r2SCAN+rVV10 predicts that Ba$_{3}$Cu$_{2}$Sb$_{4}$ in C2/m, monoclinic has a formation energy from the elements of -0.83 eV/atom.
hybrid DFT (HSE06) predicts that RbBaF6 in Pm-3 has a theoretical electronic band gap of 4.41 eV.
r2SCAN+rVV10 predicts that monoclinic cesium tetraiodocadmate in P2$_{1}$/m, monoclinic has a bulk modulus of 10 GPa.
DFT (r2SCAN) gives Li3TbDy2Se6 in C2/m a formation energy from the elements of -1.96 eV/atom.
DFT (r2SCAN) gives Ni$_{7}$Ta$_{2}$ in C2/m, monoclinic a ⟨q$_{Bader}$⟩(Ta) of 1.38 e and a ⟨q$_{Bader}$⟩(Ni) of -0.40 e.
r2SCAN+rVV10 gives Ta2PtSe4S2 in C2/m a R at λ = 450 nm of 33 %, a R at λ = 550 nm of 33 %, a R at λ = 633 nm of 32 % and a R at λ = 650 nm of 32 %.
DFT (r2SCAN) predicts that AlMg$_{2}$Rh$_{4}$Sn in P4/mmm, tetragonal has a R at λ = 450 nm of 47 %, a R at λ = 550 nm of 53 %, a R at λ = 633 nm of 53 % and a R at λ = 650 nm of 54 %.
DFT (r2SCAN) predicts that AsMn$_{2}$Sb in P$\bar{6}$m2, hexagonal has a single-crystal elastic constant C11 of 106 GPa, a single-crystal elastic constant C12 of 48.9 GPa, a single-crystal elastic constant C13 of 36.4 GPa, a single-crystal elastic constant C33 of 74.4 GPa and a single-crystal elastic constant C44 of 46.4 GPa.
DFT (r2SCAN) predicts that Sb$_{3}$Zr$_{4}$ in I$\bar{4}$3d, cubic has a DOS at the Fermi level (SOC included) of 0.74 per eV per atom.
r2SCAN+U shifted to the HSE06 gap gives Ba2PmMoO6 in C2/m a long-wavelength refractive index of 2.21, an electronic contribution to the dielectric constant of 4.86, a n at 589 nm of 2.28, a double refraction at long wavelengths of 0.053, a birefringence Δn at 589 nm of 0.053 and an energy at which direct absorption first reaches 1 per micrometre of 3.06 eV.
DFT (r2SCAN) predicts that MgPd$_{3}$Zn$_{2}$ in P4/mmm, tetragonal has an average Bader volume of Mg of 5.6 Å³, an average Bader volume of Pd of 19.7 Å³ and an average Bader volume of Zn of 11.2 Å³.
r2SCAN+rVV10 gives SSi$_{2}$Te$_{3}$Y$_{6}$ in C2/m, monoclinic an interband contribution to ε$_{2}$ at 0.5 eV of 6.7, an interband contribution to ε$_{2}$ at 0.75 eV of 2.6, an interband contribution to ε$_{2}$ at 1 eV of 2.3, an interband contribution to ε$_{2}$ at 1.25 eV of 4.9, an interband contribution to ε$_{2}$ at 1.5 eV of 10 and an interband contribution to ε$_{2}$ at 2 eV of 9.6.
DFT (r2SCAN) gives barium bismuth tantalate in Cmc2$_{1}$, orthorhombic a formation energy relative to the convex hull of 0.0 meV atom⁻¹, a cohesive energy of the solid of 6.01 eV/atom, a ρ$_{calc}$ of 8.82 g cm⁻³ and a DFT+SOC formation energy of -2.507 eV/atom.
r2SCAN+rVV10 gives SrCl$_{2}$·2H$_{2}$O in C2/c, monoclinic an effective hole mass along a direction tilted 9° from the c axis of 0.85 m0, a m$_{h}$ at 9° to the (100) plane normal of 7.9 m0 and a m$_{h}$* along b of 13 m0.
r2SCAN+U predicts that CrFe$_{3}$O$_{24}$P$_{6}$V$_{2}$ in P1, triclinic has a 3p-projected electron count per P site in the occupied bands of 1.0, a VBM-referenced center of mass of the occupied P 3p partial DOS of -5.86 eV, a 2p-projected electron count per O site in the occupied bands of 5.1 and a VBM-referenced center of mass of the occupied O 2p partial DOS of -3.66 eV.
DFT (r2SCAN) predicts that Rh$_{2}$V$_{3}$ in I4/mmm, tetragonal has a 3d-projected electron count per V site in the occupied bands of 3.9, an occupied V 3d band center relative to the Fermi level of -2.01 eV, a 4d-projected electron count per Rh site in the occupied bands of 8.3 and an occupied Rh 4d band center relative to the Fermi level of -3.13 eV.